DFT results

Within LAK on r2SCAN geometries, an O atom (bonded to 2 In and 2 Ga; 3.67 Å from the defect) at interstitial H (charge -1; as H on metal; nearest metals Ga at 1.8 Å, In at 2.0 Å, In at 2.7 Å, In at 3.0 Å and Ga at 3.0 Å) in amorphous phase of In-Ga-Zn-O with 2:2:1 cation stoichiometry (remark: such values missed their lab check; a learned potential made the glass; usually not the lowest form at this charge) is found to have a ¹⁷O NMR quadrupolar coupling parameter C_Q of -2.36 MHz.
Within LAK on r2SCAN geometries, an O atom (bonded to 1 In, 1 Ga and 2 Zn; 2.64 Å from the defect) at an O vacancy holding two H (charge 0; as two H on metals; the missing O was bonded to 1 Ga and 3 Zn; nearest metals Zn at 1.7 Å, Zn at 1.9 Å, Zn at 2.5 Å, Ga at 3.1 Å and In at 3.4 Å) in amorphous InGaZnO4 (a-InGaZnO4) (remark: such values missed their lab check; a learned potential made the glass; the sign means little, as η is near 1) is found to have a ¹⁷O NMR quadrupolar coupling parameter C_Q of -1.84 MHz.
Within r2SCAN meta-GGA, an O atom (bonded to 3 In at 2.08 to 2.16 Å) in amorphous phase of In-Ga-Zn-O with 4:2:3 cation stoichiometry (defect-free, quenched sample 3) (remark: such values missed their lab check; a learned potential made the glass; the sign means little, as η is near 1) is found to have a ¹⁷O NMR quadrupolar coupling parameter C_Q of 3.70 MHz and a quadrupole asymmetry parameter η of 0.96.
An O atom (bonded to 4 In; 3.38 Å from the defect) at interstitial H (charge -1; as H on metal; nearest metals In at 1.8 Å, In at 1.9 Å, Zn at 3.1 Å, In at 3.3 Å and Ga at 3.3 Å) in amorphous phase of In-Ga-Zn-O with 4:1:1 cation stoichiometry was studied in HSE06 on r2SCAN geometries (remark: such values missed their lab check; a learned potential made the glass; usually not the lowest form at this charge; the sign means little, as η is near 1), where its ¹⁷O NMR quadrupolar coupling parameter C_Q equals -2.52 MHz.
Within LAK on r2SCAN geometries, an O atom (bonded to 1 Ga and 2 Zn; 2.69 Å from the defect) at an O vacancy holding one H (charge -1; as H on metal; the missing O was bonded to 1 In, 1 Ga and 2 Zn; nearest metals In at 1.9 Å, Ga at 1.9 Å, Zn at 2.4 Å, Zn at 2.4 Å and Zn at 3.4 Å) in amorphous phase of In-Ga-Zn-O with 2:1:3 cation stoichiometry (remark: such values missed their lab check; a learned potential made the glass; it may ionize in a larger cell; metals trap two of the electrons, and in HSE06 such forms are almost never as stable as charge +1) is found to have a ¹⁷O NMR quadrupolar coupling parameter C_Q of -1.97 MHz.
An O atom (bonded to 1 In and 3 Zn; 2.88 Å from the defect) at an O vacancy holding one H (charge -1; as H on metal; the missing O was bonded to 1 In and 3 Zn; nearest metals Zn at 2.0 Å, Zn at 2.1 Å, Zn at 2.4 Å, In at 2.5 Å and Zn at 3.1 Å) in a-In-Zn-O (cation ratio In:Zn = 1:3) was studied in LAK on r2SCAN geometries (remark: such values missed their lab check; a learned potential made the glass; it may ionize in a larger cell; metals trap two of the electrons, and in HSE06 such forms are almost never as stable as charge +1; includes a lasting rearrangement of the glass), where its ¹⁷O NMR quadrupolar coupling parameter C_Q equals -1.19 MHz.
Within LAK on r2SCAN geometries, an O atom (bonded to 3 In and 1 Zn; to 2 In and 2 Zn without the defect; 2.89 Å from the defect) at an O vacancy (charge +2; the missing O was bonded to 1 In and 3 Zn; nearest metals Zn at 1.8 Å, Zn at 2.7 Å, In at 3.1 Å, Zn at 3.5 Å and Ga at 3.6 Å) in amorphous phase of In-Ga-Zn-O with 2:1:2 cation stoichiometry (remark: such values missed their lab check; a learned potential made the glass; includes a lasting rearrangement of the glass) is found to have a ¹⁷O NMR quadrupolar coupling parameter C_Q of -2.43 MHz.
Within LAK on r2SCAN geometries, an O atom (bonded to 1 In, 1 Ga and 2 Zn; 3.69 Å from the defect) at interstitial H (charge -1; as a hydroxyl; nearest metals Zn at 2.3 Å, In at 2.6 Å, Ga at 2.7 Å, In at 2.8 Å and Ga at 2.8 Å) in amorphous phase of In-Ga-Zn-O with 1:1:4 cation stoichiometry (remark: such values missed their lab check; a learned potential made the glass; it may ionize in a larger cell; metals trap two of the electrons, and in HSE06 such forms are almost never as stable as charge +1) is found to have a ¹⁷O NMR quadrupolar coupling parameter C_Q of -1.71 MHz.
An O atom (bonded to 2 Ga; 2.92 Å from the defect) at an O vacancy holding one H (charge +1; as H on metal; the missing O was bonded to 3 Ga; nearest metals Ga at 1.9 Å, Ga at 2.2 Å, Ga at 2.3 Å, Ga at 3.3 Å and Ga at 3.7 Å) in amorphous Ga2O3 (a-Ga2O3) was studied in r2SCAN meta-GGA (remark: such values missed their lab check; a learned potential made the glass), where its ¹⁷O NMR quadrupolar coupling parameter C_Q equals -5.48 MHz and its quadrupole asymmetry parameter η equals 0.77.
An O atom (bonded to 3 In and 1 Zn at 2.10 to 2.40 Å) in amorphous phase of In-Ga-Zn-O with 3:1:1 cation stoichiometry (defect-free, quenched sample 4) was studied in r2SCAN meta-GGA (remark: such values missed their lab check; a learned potential made the glass), where its ¹⁷O NMR quadrupolar coupling parameter C_Q equals 3.42 MHz and its quadrupole asymmetry parameter η equals 0.80.
An O atom (bonded to 2 In and 2 Zn; 3.91 Å from the defect) at interstitial H (charge -1; as H on metal; nearest metals Zn at 1.6 Å, Ga at 1.8 Å, In at 3.0 Å, In at 3.2 Å and Zn at 3.3 Å) in amorphous phase of In-Ga-Zn-O with 2:1:1 cation stoichiometry was studied in LAK on r2SCAN geometries (remark: such values missed their lab check; a learned potential made the glass; usually not the lowest form at this charge), where its ¹⁷O NMR quadrupolar coupling parameter C_Q equals 1.76 MHz.
An O atom (bonded to 2 In and 1 Zn; 2.93 Å from the defect) at an O vacancy (charge +2; the missing O was bonded to 3 In and 1 Zn; nearest metals In at 2.3 Å, Zn at 2.5 Å, In at 2.7 Å, In at 3.2 Å and In at 3.3 Å) in a-In-Zn-O (cation ratio In:Zn = 1:2) was studied in HSE06 on r2SCAN geometries (remark: such values missed their lab check; a learned potential made the glass), where its ¹⁷O NMR quadrupolar coupling parameter C_Q equals -3.62 MHz.
Within r2SCAN with semicore states, an O atom (bonded to 2 In and 1 Zn at 1.89 to 2.11 Å) in amorphous phase of In-Ga-Zn-O with 3:1:2 cation stoichiometry (defect-free, quenched sample 1) (remark: such values missed their lab check; a learned potential made the glass) is found to have a ¹⁷O NMR quadrupolar coupling parameter C_Q of 3.38 MHz.
An O atom (bonded to 3 In; 3.22 Å from the defect) at interstitial H (charge -1; as a hydroxyl; nearest metals In at 2.4 Å, In at 2.5 Å, In at 2.6 Å, Ga at 2.9 Å and In at 2.9 Å) in a-In-Ga-O (cation ratio In:Ga = 3:1) was studied in r2SCAN meta-GGA (remark: such values missed their lab check; a learned potential made the glass; it may ionize in a larger cell; metals trap two of the electrons, and in HSE06 such forms are almost never as stable as charge +1), where its ¹⁷O NMR quadrupolar coupling parameter C_Q equals 5.01 MHz and its quadrupole asymmetry parameter η equals 0.62.
Within LAK on r2SCAN geometries, an O atom (bonded to 2 In and 1 Ga; 3.06 Å from the defect) at an O vacancy holding one H (charge -1; as H on metal; the missing O was bonded to 1 In and 2 Ga; nearest metals In at 1.6 Å, Ga at 1.7 Å, Ga at 2.0 Å, Zn at 3.4 Å and In at 3.8 Å) in amorphous In-Ga-Zn oxide (In:Ga:Zn = 1:2:1) (remark: such values missed their lab check; a learned potential made the glass; metals trap two of the electrons, and in HSE06 such forms are almost never as stable as charge +1) is found to have a ¹⁷O NMR quadrupolar coupling parameter C_Q of 3.53 MHz.
Within LAK on r2SCAN geometries, an O atom (bonded to 3 Ga; 2.86 Å from the defect) at an O vacancy (charge 0; the missing O was bonded to 1 In and 1 Ga; nearest metals Ga at 1.6 Å, In at 1.7 Å, Ga at 2.8 Å, Zn at 3.0 Å and Ga at 3.7 Å) in amorphous phase of In-Ga-Zn-O with 1:4:1 cation stoichiometry (remark: such values missed their lab check; a learned potential made the glass) is found to have a ¹⁷O NMR quadrupolar coupling parameter C_Q of 5.04 MHz.
An O atom (bonded to 1 In, 1 Ga and 1 Zn; 3.86 Å from the defect) at an O vacancy holding one H (charge +1; as H on metal; the missing O was bonded to 1 In, 1 Ga and 1 Zn; nearest metals Ga at 1.6 Å, In at 2.1 Å, Zn at 2.4 Å, Zn at 3.2 Å and Zn at 3.3 Å) in amorphous phase of In-Ga-Zn-O with 1:1:2 cation stoichiometry was studied in HSE06 on r2SCAN geometries (remark: such values missed their lab check; a learned potential made the glass), where its ¹⁷O NMR quadrupolar coupling parameter C_Q equals 4.43 MHz.
An O atom (bonded to 1 In and 3 Zn; 3.32 Å from the defect) at interstitial H (charge -1; as a hydroxyl; nearest metals Ga at 2.4 Å, Ga at 2.5 Å, Zn at 2.6 Å, Zn at 2.7 Å and In at 2.8 Å) in amorphous phase of In-Ga-Zn-O with 1:3:2 cation stoichiometry was studied in LAK on r2SCAN geometries (remark: such values missed their lab check; a learned potential made the glass; metals trap two of the electrons, and in HSE06 such forms are almost never as stable as charge +1), where its ¹⁷O NMR quadrupolar coupling parameter C_Q equals 2.65 MHz.
Within HSE06 on r2SCAN geometries, an O atom (bonded to 2 In and 1 Zn; 2.94 Å from the defect) at interstitial H (charge +1; as a hydroxyl; nearest metals In at 2.4 Å, In at 2.7 Å, In at 2.8 Å, In at 2.9 Å and In at 3.3 Å) in a-In-Zn-O (cation ratio In:Zn = 2:1) (remark: such values missed their lab check; a learned potential made the glass) is found to have a ¹⁷O NMR quadrupolar coupling parameter C_Q of 4.95 MHz.